Simulation summary

With r2SCAN+rVV10, we obtain for C8H6BrN3S (space group No. 14) a field gradient Vzz (S) of 16.6 ×10²¹ V/m², a field gradient's asymmetry (S) of 0.89, a quadrupole coupling size (S) of 27.9 MHz, a highest NQR line (S) of 15.7 MHz, a field gradient Vzz (Br) of 73.6 ×10²¹ V/m² and a field gradient's asymmetry (Br) of 0.11. Calculations on YScPt4Ga2 (space group No. 187) with r2SCAN meta-GGA yield a field gradient Vzz (Ga) of 8.73 ×10²¹ V/m², a field gradient's asymmetry (Ga) of 0.00, a quadrupole coupling size (Ga) of 36.1 MHz and a highest NQR line (Ga) of 18.1 MHz. Calculations on Na2Cu2PoO6 (space group No. 12) with r2SCAN+U yield a field gradient Vzz (Na) of -0.85 ×10²¹ V/m², a field gradient's asymmetry (Na) of 0.99, a quadrupole coupling size (Na) of 2.15 MHz, a highest NQR line (Na) of 1.24 MHz, a field gradient Vzz (Cu) of -13.7 ×10²¹ V/m² and a field gradient's asymmetry (Cu) of 0.14. With r2SCAN meta-GGA, we obtain for Mg2Pt2Zn3 (space group No. 12) a field gradient Vzz (Mg) of -1.47 ×10²¹ V/m², a field gradient's asymmetry (Mg) of 0.54, a quadrupole coupling size (Mg) of 7.06 MHz and a highest NQR line (Mg) of 2.01 MHz. Calculations on Au6AlBi (space group P4/mmm) with r2SCAN meta-GGA yield a field gradient Vzz (Al) of -1.92 ×10²¹ V/m², a field gradient's asymmetry (Al) of 0.00, a quadrupole coupling size (Al) of 6.82 MHz, a highest NQR line (Al) of 2.05 MHz, a field gradient Vzz (Bi) of -22.3 ×10²¹ V/m² and a field gradient's asymmetry (Bi) of 0.00. With r2SCAN meta-GGA, we obtain for Nb3FeN (space group No. 63) a field gradient Vzz (Fe) of -4.89 ×10²¹ V/m², a field gradient's asymmetry (Fe) of 0.74, a field gradient Vzz (N) of -0.69 ×10²¹ V/m², a field gradient's asymmetry (N) of 0.97, a quadrupole coupling size (N) of 0.342 MHz and a highest NQR line (N) of 0.340 MHz. With r2SCAN+rVV10, we obtain for RbK2TlI4 (space group No. 10) a field gradient Vzz (Rb) of -0.33 ×10²¹ V/m², a field gradient's asymmetry (Rb) of 0.91, a quadrupole coupling size (Rb) of 1.07 MHz, a highest NQR line (Rb) of 0.605 MHz, a field gradient Vzz (Tl) of -0.87 ×10²¹ V/m² and a field gradient's asymmetry (Tl) of 0.53. With r2SCAN+rVV10, we obtain for Rb2CaThS4 (space group No. 10) a field gradient Vzz (Ca) of 1.16 ×10²¹ V/m², a field gradient's asymmetry (Ca) of 0.19, a quadrupole coupling size (Ca) of 1.15 MHz, a highest NQR line (Ca) of 0.245 MHz, a field gradient Vzz (Th) of 20.4 ×10²¹ V/m² and a field gradient's asymmetry (Th) of 0.73.